Calculations on a Zn atom (bonded to 4 O at 1.92 to 2.09 Å) in amorphous InGaZnO4 (cooled at 270 K/ps) (defect-free, quenched sample 1) with r²SCAN with semicore states (remark: such values missed their lab check; a learned potential made the glass) yield a ⁶⁷Zn quadrupolar coupling constant C_Q of -21.7 MHz.